Computed values

Q: What does rev-vdW-DF2 give for ZrMo3S8 (Imm2) (-2% biaxial strain in the (010) plane)?
A: The atomic volume is 18.1 Å³ per atom.